Crystal  Space group  experimental value  Functional  Bulk modulus B [GPa]
rhombohedral InGa2Al2As5  R3m, rhombohedral  -  PBEsol  67
bct elemental silicon  I4/mmm, tetragonal  Si (Fd-3m): bulk modulus 98 GPa (isothermal)  PBEsol  83